B diffusion along the Σ9 (221)[1-10] symmetric tilt grain boundary in bcc Mo; DFT (PBEsol) (remark: the same calculation in r2SCAN missed its lab check); segregation energy from the energetically most favorable site in bulk molybdenum (negative if exothermic): -2.90 eV